Sb4Se3SI4 (space group Pm) (-1% uniaxial strain along [100]) was studied in PET-OMAD-S+D3(BJ) (machine-learned potential), where its energy relative to the unstrained structure equals 0.331 meV/atom and its uniaxial stress (+ tensile, − compressive) equals -0.368 GPa. Within MACE-MPA-0 (machine-learned potential), CoAgCu (space group P3m1) (-3% biaxial strain in the (0001) plane) is found to have an energy relative to the unstrained structure of 25.82 meV/atom and a mean in-plane stress (negative in compression) of -10.80 GPa. Within PBEsol, In4Al2B2Sb3As5 (space group Amm2) (+1.12% shear strain between [100] and [010]) is found to have an energy relative to the unstrained structure of 0.197 meV/atom and a shearing stress (τ) of 0.221 GPa. In4PAs3 (space group P-43m) (-0.8% uniaxial strain along [111]) was studied in GFN1-xTB (tight binding), where its energy relative to the unstrained structure equals 0.261 meV/atom and its uniaxial stress (+ tensile, − compressive) equals -0.397 GPa. TaNbN2 (space group Pmm2) (+2% biaxial strain in the (010) plane) was studied in PET-OMat-S (machine-learned potential), where its energy relative to the unstrained structure equals 19.94 meV/atom and its mean in-plane stress (negative in compression) equals 13.83 GPa. Within SevenNet-0 (machine-learned potential), MgCdZn2S4 (space group P3m1) (-1% biaxial strain in the (0001) plane) is found to have an energy relative to the unstrained structure of 1.485 meV/atom and a mean in-plane stress (negative in compression) of -1.073 GPa. Within PET-OMat-S (machine-learned potential), Ag2ClBr (space group R-3m) (-1.5% biaxial strain in the (0001) plane) is found to have an energy relative to the unstrained structure of 1.384 meV/atom and a mean in-plane stress (negative in compression) of -0.621 GPa. Within PET-MAD-S 1.6 (machine-learned potential), LaTiAl4 (space group P6/mmm) (+1.5% uniaxial strain along [11-20]) is found to have an energy relative to the unstrained structure of 1.444 meV/atom and a uniaxial stress (+ tensile, − compressive) of 1.512 GPa. Within SevenNet-l3i5 (machine-learned potential), TiMoCN (space group P3m1) (+1% uniaxial strain along [0001]) is found to have an energy relative to the unstrained structure of 1.548 meV/atom and a uniaxial stress (+ tensile, − compressive) of 4.738 GPa. Ru2CoNiSi8 (space group Cm) (+1% uniaxial strain along [010]) was studied in PET-OMat-S (machine-learned potential), where its energy relative to the unstrained structure equals 0.615 meV/atom and its uniaxial stress (+ tensile, − compressive) equals 1.465 GPa. Li2Sr6SbAsO12 (space group R-3) (+1.6% biaxial strain in the (11-20) plane) was studied in r2SCAN, where its energy relative to the unstrained structure equals 4.160 meV/atom and its mean in-plane stress (negative in compression) equals 2.963 GPa. Within rigid-ion Morse (force field), Mg4SnSiO8 (space group F-43m) (-2.4% biaxial strain in the (001) plane, other dimensions held) is found to have an energy relative to the unstrained structure of 13.87 meV/atom and a mean in-plane stress (negative in compression) of -9.188 GPa. Within CHGNet 0.3.0 (machine-learned potential), MgZn3O4 (space group Amm2) (-3% uniaxial strain along [010]) is found to have an energy relative to the unstrained structure of 2.990 meV/atom and a uniaxial stress (+ tensile, − compressive) of -2.499 GPa. SiSn (space group P3m1) (-0.5% biaxial strain in the (0001) plane) was studied in GFN1-xTB (tight binding), where its energy relative to the unstrained structure equals 0.408 meV/atom and its mean in-plane stress (negative in compression) equals -0.381 GPa. BaSrZrSnO6 (space group F-43m) (+1% biaxial strain in the (001) plane) was studied in PET-MAD-S 1.6 (machine-learned potential), where its energy relative to the unstrained structure equals 3.017 meV/atom and its mean in-plane stress (negative in compression) equals 3.361 GPa. Ge5Si (space group Imm2) (+1.5% biaxial strain in the (001) plane, other dimensions held) was studied in optB86b-vdW, where its energy relative to the unstrained structure equals 4.556 meV/atom and its mean in-plane stress (negative in compression) equals 2.087 GPa. Within PBEsol, Cd3SiO5 (tricadmium silicate) (space group P4/nmm) (-0.5% biaxial strain in the (001) plane) is found to have an energy relative to the unstrained structure of 0.308 meV/atom and a mean in-plane stress (negative in compression) of -0.659 GPa. Within GFN1-xTB (tight binding), Ga2Al2BP5 (space group R3m) (-1.5% uniaxial strain along [11-20]) is found to have an energy relative to the unstrained structure of 1.357 meV/atom and a uniaxial stress (+ tensile, − compressive) of -1.477 GPa. ZnSiO3 (zinc metasilicate) (space group C2/m) (+1% uniaxial strain along [010]) was studied in r2SCAN, where its energy relative to the unstrained structure equals 0.922 meV/atom and its uniaxial stress (+ tensile, − compressive) equals 3.103 GPa. Within MS2, CuBiOTe (space group P4/nmm) (+0.5% biaxial strain in the (001) plane) is found to have an energy relative to the unstrained structure of 0.602 meV/atom and a mean in-plane stress (negative in compression) of 0.611 GPa. Within PBE+D3(BJ), In3GaO6 (space group R3) (+3.38% shear strain between [0001] and [11-20]) is found to have an energy relative to the unstrained structure of 2.631 meV/atom and a shearing stress (τ) of 2.024 GPa. Within MEAM (force field), Co3Cu4 (space group R-3m) (+1% biaxial strain in the (0001) plane) is found to have an energy relative to the unstrained structure of 2.022 meV/atom and a mean in-plane stress (negative in compression) of 2.733 GPa. fergusonite lanthanum niobate (space group C2/c) (-1% biaxial strain in the (010) plane) was studied in PBEsol, where its energy relative to the unstrained structure equals 2.405 meV/atom and its mean in-plane stress (negative in compression) equals -2.760 GPa. SnSiO4 (space group P2) (+3% uniaxial strain along [100]) was studied in MACE-MPA-0 (machine-learned potential), where its energy relative to the unstrained structure equals 2.761 meV/atom and its uniaxial stress (+ tensile, − compressive) equals 1.994 GPa. InGaP2 (space group Pmn2_1) (-1% uniaxial strain along [100]) was studied in GFN1-xTB (tight binding), where its energy relative to the unstrained structure equals 0.649 meV/atom and its uniaxial stress (+ tensile, − compressive) equals -0.865 GPa. Within MACE-MPA-0 (machine-learned potential), NbO (niobium monoxide) (space group Pm-3m) (+1% biaxial strain in the (001) plane) is found to have an energy relative to the unstrained structure of 3.865 meV/atom and a mean in-plane stress (negative in compression) of 4.739 GPa. Within MACE-MPA-0 (machine-learned potential), Pd3AgCu2Sn2 (space group Pm) (+1.6% biaxial strain in the (001) plane, other dimensions held) is found to have an energy relative to the unstrained structure of 5.478 meV/atom and a mean in-plane stress (negative in compression) of 3.181 GPa. Ruddlesden-Popper Sr2TiO4 (space group I4/mmm) (+2% biaxial strain in the (110) plane, other dimensions held) was studied in PBE, where its energy relative to the unstrained structure equals 9.285 meV/atom and its mean in-plane stress (negative in compression) equals 5.344 GPa. Ga5AlAs6 (space group P3m1) (-1.2% biaxial strain in the (0001) plane) was studied in GFN1-xTB (tight binding), where its energy relative to the unstrained structure equals 1.917 meV/atom and its mean in-plane stress (negative in compression) equals -1.247 GPa. CoNi7Ge4Si4 (space group Pm) (-1% biaxial strain in the (010) plane) was studied in SevenNet-0 (machine-learned potential), where its energy relative to the unstrained structure equals 0.463 meV/atom and its mean in-plane stress (negative in compression) equals -0.588 GPa. Si3GeSn2 (space group I-4m2) (+6.75% shear strain between [001] and [110]) was studied in GFN1-xTB (tight binding), where its energy relative to the unstrained structure equals 11.52 meV/atom and its shearing stress (τ) equals 1.944 GPa. Within revPBE+D3(BJ), InAlP2 (space group P-4m2) (-0.5% uniaxial strain along [001]) is found to have an energy relative to the unstrained structure of 0.117 meV/atom and a uniaxial stress (+ tensile, − compressive) of -0.294 GPa.